Simulation summary

PBEsol gives the Cu₅Zn(10-10) surface (space group P-3m1, trigonal) (6.6 Å thick) (remark: doubtful) an electronic density of states near the Fermi level (within about 0.2 eV) of 0.348 states/eV per atom. r²SCAN gives PtNiCu₂ (space group Cm, monoclinic) an electronic density of states near the Fermi level (within about 0.2 eV) of 0.750 states/eV per atom, an average electron speed at the Fermi level of 3.211 10⁵ m/s and a largest local spin magnetic moment μ_spin of 0.610 μ_B.